With r2SCAN, we obtain for Pt<sub>2</sub>Ga<sub>7</sub>Si in P-4m2 a heat of formation of -0.27 eV/atom.
With optB86b-vdW, we obtain for BiBr2F in Cmc21 a heat of formation of -1.27 eV/atom.
With r²SCAN+rVV10, we obtain for BiZnF<sub>6</sub> in R-3 a heat of formation of -2.34 eV/atom.
Calculations on RbGaGe2O6 in Fdd2 with r2SCAN yield a heat of formation of -1.88 eV/atom.
With r2SCAN, we obtain for ferroelectric RbH2PO4 in Fdd2 a heat of formation of -1.96 eV/atom. Experimentally, RbH2PO4 (I-42d) has a formation enthalpy of -1562.9 kJ/mol (298 K).
With r2SCAN, we obtain for AgScO2 in P63/mmc a heat of formation of -2.50 eV/atom.
With r²SCAN+rVV10, we obtain for Ba(SH)<sub>2</sub> in P-1 a heat of formation of -1.11 eV/atom.
With HSE06+D3, we obtain for RbAgTe in P4/nmm a heat of formation of -0.73 eV/atom.
With r²SCAN+rVV10, we obtain for NH<sub>4</sub>Na<sub>2</sub>I<sub>3</sub> in I-42m a heat of formation of -0.84 eV/atom.
With r²SCAN+rVV10, we obtain for SrPtN in P4<sub>2</sub>/mmc a heat of formation of -0.84 eV/atom.
With PBEsol, we obtain for Cu3Au-type TiIr<sub>3</sub> a heat of formation of -0.73 eV/atom.
With r2SCAN, we obtain for HgHfF<sub>6</sub> in R-3 a heat of formation of -3.11 eV/atom.